Computed values

tetragonal CsK₂AsO₄ (space group I-42m, tetragonal) by r²SCAN (remark: doubtful) => hole mass (harmonic mean over directions) 3.635 m_e
orthorhombic Pb₃CdSSe₃ (space group Imm2, orthorhombic), 2D slab, thickness of 2 layers by rVV10 => hole mass (harmonic mean over directions) 0.210 m_e
monoclinic RbCdInI₄Br₂ (space group C2, monoclinic) by HSE06 (remark: doubtful) => hole mass (harmonic mean over directions) 2.548 m_e
NbCl3Br (space group C2/m) by OFR2 (remark: doubtful) => hole mass (harmonic mean over directions) 8.259 m_e